Calculations on a sheet of Cu2SO with PBE+D2 (remark: doubtful: it includes the strain energy of another functional's geometry) yield an E_mix (reference: CuO and CuS sheets of the same type) of 154.0 meV/atom.